Calculated properties

Calculations on Na3VS4 (P-421c) with r2SCAN with spin–orbit coupling yield a valence-band spin-splitting energy of 0.00 meV and a spin-orbit-induced spin splitting in the conduction band of 0.00 meV. Calculations on Sr2YSbO6 (P21/c, No. 14) with r²SCAN yield a hole eff. mass (16° from c) of 7.0 m₀, an effective mass of holes at 16° to the bc-plane normal of 8.1 m₀ and an effective mass of holes in the b direction of 8.2 m₀. Calculations on CuZn4 (I4/m) with r²SCAN yield an atomic volume of 13 Å3/atom. With r²SCAN, we obtain for La2YS3 (P-3m1, No. 164) a Fermi-level density of states of 0.53 per eV per atom. With r²SCAN, we obtain for LaAu7Zn5 (Imm2) an interband contribution to ε_2 at 0.5 eV of 121, an interband contribution to ε_2 at 0.75 eV of 88, an interband contribution to ε_2 at 1 eV of 52, an interband contribution to ε_2 at 1.25 eV of 40, an interband contribution to ε_2 at 1.5 eV of 30 and an interband contribution to ε_2 at 2 eV of 18. Calculations on Y4CrOS6 (Pmn21) with r²SCAN yield a number of electrons in occupied 4d states per Y atom of 1.4, an occupied Y 4d band centre relative to the VBM of -4.08 eV, a number of electrons in occupied 3d states per Cr atom of 4.7, an occupied Cr 3d band centre relative to the VBM of -2.29 eV, a number of electrons in occupied 2p states per O atom of 4.9 and an occupied O 2p band centre relative to the VBM of -5.19 eV. Calculations on NiAu2(NH3)2(CN)4 (C2/c, No. 15) with r2SCAN+rVV10 yield a ⟨q_Bader⟩(Ni) of 1.33 e, a ⟨q_Bader⟩(Au) of 0.32 e, a ⟨q_Bader⟩(C) of 0.89 e, a ⟨q_Bader⟩(N) of -1.34 e and a ⟨q_Bader⟩(H) of 0.41 e. With r²SCAN, we obtain for double perovskite Pb2MgTeO6 (R-3, No. 148) an average QTAIM atomic volume of Pb of 19.2 Å³, an average QTAIM atomic volume of Mg of 4.7 Å³, an average QTAIM atomic volume of Te of 8.1 Å³ and an average QTAIM atomic volume of O of 12.8 Å³. With r²SCAN, we obtain for YRhPtSi2 (I-4m2) a width of the photon-energy range with hyperbolic dispersion of 0.00 eV and an avg. Im ε_inter for λ from 800 to 2500 nm of 32. Calculations on Tl3La2NdSe6 (C2/m, No. 12) with r2SCAN+rVV10 yield an atomic volume of 31 Å3/atom. Calculations on HfTiRh4Zn2 (P4/mmm) with r²SCAN yield an interband contribution to ε_2 at 0.5 eV of 63, an interband contribution to ε_2 at 0.75 eV of 57, an interband contribution to ε_2 at 1 eV of 44, an interband contribution to ε_2 at 1.25 eV of 36, an interband contribution to ε_2 at 1.5 eV of 29 and an interband contribution to ε_2 at 2 eV of 17. With r²SCAN, we obtain for Cs2GdYO4 (P-3m1, No. 164) a calculated smallest direct band-gap energy E_g,dir of 3.31 eV. Calculations on TiNbPd (P4/nmm, No. 129) with r²SCAN yield an elastic shear modulus of 45.9 GPa, an elastic modulus of 126 GPa, a negative ratio of transverse to axial strain of 0.37, a density of 8.33 g/cm³, a bulk modulus of elasticity of 158 GPa and a universal elastic anisotropy index of 0.39. With r²SCAN, we obtain for MnPt2Zn2 (Cmmm, No. 65) a Fermi-level density of states of 0.30 per eV per atom. With r²SCAN, we obtain for CuScSnS3 (Pnma, No. 62) an atomic volume of 20 Å3/atom. With r²SCAN, we obtain for La2Pd4As3Te (P-4m2) a minimum palladium–arsenic bond distance d_min of 2.46 Å, a minimum palladium–tellurium bond distance d_min of 2.63 Å and a minimum lanthanum–palladium bond distance d_min of 3.28 Å. Calculations on InGa2I3 (I4/mmm) with HSE06 yield a calculated smallest direct band-gap energy E_g,dir of 1.43 eV, a calculated SOC-corrected band gap of 1.39 eV and a calculated direct band gap with SOC of 1.39 eV. Calculations on YPdF7 (P21/c, No. 14) with r2SCAN shifted to the HSE06 gap yield a lowest photon energy with direct absorption coefficient α_dir ≥ 1 μm⁻¹ of 4.27 eV, a calculated E_onset − E_g of 0.15 eV, a lowest photon energy with direct absorption coefficient α_dir ≥ 10 μm⁻¹ of 4.60 eV, a direct absorption coefficient at 589 nm of 0.00 per μm and a theoretical maximum power conversion efficiency of a 0.5 μm thick solar cell from direct absorption of 0.0 %. With r²SCAN, we obtain for Mg3Au4Ge (R-3m, No. 166) a number of electrons in occupied 5d states per Au atom of 9.8, an occupied Au 5d band centre relative to E_F of -5.07 eV, a number of electrons in occupied 4s states per Ge atom of 1.8, an occupied Ge 4s band centre relative to E_F of -8.30 eV, a number of electrons in occupied 4p states per Ge atom of 3.3 and an occupied Ge 4p band centre relative to E_F of -3.85 eV. With r²SCAN, we obtain for Au2S (Cmcm, No. 63) a Pugh's ratio B/G of 5.80, a longitudinal elastic wave velocity (v_l) of 2.84 km s⁻¹, a v_t of 1.06 km s⁻¹, an average elastic wave velocity v_m of 1.21 km s⁻¹, a Debye temperature T_D of 125 K and a minimum lattice thermal conductivity of 0.33 W/mK. Calculations on BaPd2SnAs (I4/mmm, No. 139) with r²SCAN yield a calculated SOC-corrected band gap of 0.00 eV. Calculations on Ag6AsCl12 (R-3, No. 148) with r2SCAN+rVV10 yield a ΔE_f of -0.7 eV per atom. Calculations on Zr2FeCo (P4/mmm) with r²SCAN yield a ⟨q_Bader⟩(Zr) of 1.30 e, a ⟨q_Bader⟩(Fe) of -1.29 e and a ⟨q_Bader⟩(Co) of -1.31 e. Calculations on BaSrBiNbO6 (P222, No. 16) with r²SCAN yield a calculated direct band gap with SOC of 2.27 eV.